With LDA, we obtain for 4H-Ge in P6₃/mmc (remark: doubtful: it includes the strain energy of another functional's geometry) a total-energy difference E − E_P43212 of -100.7 meV per atom.